First-principles data

According to PBE, Ga2CdZn2GeO8 (space group Cm) (-1% [010] uniaxial strain) has a strain-induced change in total energy of 0.599 meV/atom and a uniaxial stress (+ tensile, − compressive) of -1.455 GPa.
At the PBEsol level, Sc3InN4 (space group I4/mmm) shows a mean atomic volume of 11.5 Å^3/atom.
According to PBE, LuTiGe (space group P4/nmm) has a density of states N(E) averaged over approximately EF ± 0.2 eV of 0.848 states/eV per atom.
At the PBE level, a sheet of HgGeI4 shows an ionization potential (IP) of 6.17 eV.
At the PBE level, Ge2InTaO6 (space group P4/mmm) (remark: without LO-TO splitting) shows a maximum zone-center phonon frequency (no LO-TO splitting) of 780 cm^-1.
According to r2SCAN, Si3CO8 (space group P1) has a CBM effective mass of 0.58 mₑ.
At the SevenNet-l3i5 (machine-learned potential) level, Pd6ScNaO8 (space group Pm-3) shows a heat of formation of -1.03 eV atom⁻¹.
According to LDA, ordered PdNiGe0.5Si1.5 (space group Pm) has a density of states N(E) averaged over approximately EF ± 0.2 eV of 0.327 states/eV per atom.
According to PBE, ZnGeO2 (space group P4mm) has a CBM effective mass of 0.84 mₑ.
According to PBE, FeAg (space group P4/mmm) has a bulk modulus B of 121 GPa.
At the PBEsol level, ilmenite TiFeO3 (space group R-3) (-1% uniaxial strain along [0001]) shows a density of states N(E) averaged over approximately EF ± 0.2 eV of 0.374 states/eV per atom, a spin polarisation near the Fermi level of -100 %, a maximum local spin moment of 3.347 Bohr magnetons, a strain-induced change in total energy of 0.584 meV/atom and a uniaxial stress (+ tensile, − compressive) of -1.998 GPa. Experiment gives unstrained TiFeO3 (ilmenite, R-3) an ordered moment of 4 μB (for Fe).
At the PBEsol level, Zr2GeSiO8 (space group P3) (+0.75% uniaxial strain along [11-20]) shows a hole eff. mass (directional harmonic avg.) of 2.232 mₑ, a strain-induced change in total energy of 0.140 meV/atom and a uniaxial stress (+ tensile, − compressive) of 0.349 GPa.